amorphous InGaZnO4, O atom (bonded to 3 In and 1 Zn; 3.75 Å from the defect) at interstitial H (charge +1; as a hydroxyl; nearest metals In at 2.5 Å, Ga at 2.6 Å, Ga at 2.7 Å, Zn at 2.7 Å and In at 3.0 Å) by HSE06 on r²SCAN geometries (remark: such values missed their lab check; a learned potential made the glass) → C_Q (e²qQ/h) of ¹⁷O 2.31 MHz